MgNb2Ni3 in P4/mmm, +1.6% biaxial strain in the (001) plane, other dimensions held
functional: DFT (r2SCAN)
electronic density of states near the Fermi level (within about 0.2 eV): 0.745 states/eV per atom
strain energy per atom: 7.674 meV/atom
mean biaxial stress (tension positive): 5.141 GPa

BiGeTe2 in R-3m
functional: vdW-DF2
electronic density of states near the Fermi level (within about 0.2 eV): 0.866 states/eV per atom
average Fermi velocity: 6.991 10⁵ m/s

ScSi2 in I41/amd, on the lattice of YSi2
functional: WC
electronic density of states near the Fermi level (within about 0.2 eV): 0.489 states/eV per atom

B1 GaSb
functional: HISS
electronic density of states near the Fermi level (within about 0.2 eV): 0.496 states/eV per atom
average Fermi velocity: 12.76 10⁵ m/s

SrPdRuGe2 in I-4m2
functional: DFT-LDA
electronic density of states near the Fermi level (within about 0.2 eV): 0.354 states/eV per atom

Ti2PdN in P63/mmc
functional: hybrid DFT (HSE06)
electronic density of states near the Fermi level (within about 0.2 eV): 0.593 states/eV per atom

SrCaPt3Zn in R3m, pressurized to 5 GPa
functional: revTPSS
electronic density of states near the Fermi level (within about 0.2 eV): 0.275 states/eV per atom

Mo2IrSi3 in P4/mmm
functional: DFT (r2SCAN)
electronic density of states near the Fermi level (within about 0.2 eV): 0.582 states/eV per atom
orientationally averaged unscreened plasma frequency: 6.436 eV
bare in-plane plasma frequency ω_p,ab: 6.834 eV
bare c-axis plasma frequency ω_p,c: 5.558 eV
direction-averaged resistivity scaling figure of merit (ρ_0λ): 7.647 10⁻¹⁶ Ω m²
basal-plane resistivity scaling figure of merit (ρ_0λ): 6.895 10⁻¹⁶ Ω m²